Calculated properties

- SiO₂ on the polar planes of SiC (4H polytype, model 2), C dangling bond (backed by three Si) (charge 0; spin moment 1 μB; 1.0 Å into the 4H-SiC from the interface at the C face (000-1) of 4H-SiC; nearest its centre are C at 0.0 Å, Si at 1.8 Å and Si at 1.8 Å) in a stack: PBEsol on HSE06 geometries (remark: atoms' shifts narrowly missed their lab check; one small model of the interface) change in initial-state C 1s binding energy caused by the defect at one atom 0.0 Å from its centre 0.46 eV, defect-induced initial-state Si 2p binding-energy shift averaged over 3 atoms 1.8 Å from the defect center -0.05 eV, defect-induced initial-state C 1s binding-energy shift averaged over 3 atoms 2.9 Å from the defect center 0.04 eV, change in initial-state Si 2p binding energy caused by the defect at one atom 2.9 Å from its centre 0.02 eV, defect-induced initial-state C 1s binding-energy shift averaged over 6 atoms 3.1 Å from the defect center -0.01 eV, defect-induced initial-state O 1s binding-energy shift averaged over 2 atoms 3.2 Å from the defect center -0.06 eV